Calculated properties

formula  space group  method  ΔE(VB1–VB2) [eV]
K2CdPH  P2_1/m  DFT (r2SCAN)  0.10
ordered Rb0.5K1.5S  Pmc2_1  r2SCAN+rVV10  0.01
BaAg2SiSe3S  Cm  r2SCAN+rVV10  1.29
NaMg4(AsO4)3  I-42d  DFT (r2SCAN)  0.00
K2CeSe3  C2/m  r2SCAN+rVV10  0.00
Bi14O20(SO4)  Cm  DFT (r2SCAN)  0.00
antifluorite lithium polonide  -  r2SCAN+rVV10  0.00
BaSrAsI  R3m  r2SCAN+rVV10  0.00
Pb3Ga3Ge2SbO14  P321  DFT (r2SCAN)  0.00
Cu7P12S9Cl7  P6_3mc  DFT (r2SCAN)  0.00
fergusonite terbium niobate  -  DFT (r2SCAN)  0.10
K2TbDyS4  P2/m  r2SCAN+rVV10  0.00
ordered Rb0.2K0.8Br  I4/mmm  r2SCAN+rVV10  0.00
C9H3BCl4F2N2  P-1  r2SCAN+rVV10  0.06
CdZnO2  Cm  DFT (r2SCAN)  0.30
K2NaTlP2  Ibam  r2SCAN+rVV10  0.12
Ba2AuScO6  Fm-3m  DFT (r2SCAN)  0.00
LiInGe2O6  C2/c  DFT (r2SCAN)  0.15
ReP3  Pnma  DFT (r2SCAN)  0.00
Hg3CdCl8  R-3m  r2SCAN+rVV10  0.00
ZnTiAs2O6  Cm  DFT (r2SCAN)  0.00
Na2CdTe2  Ibam  r2SCAN+rVV10  0.02
SrZrO2S  P4mm  DFT (r2SCAN)  0.00
CdSbP  C2  r2SCAN+rVV10  0.72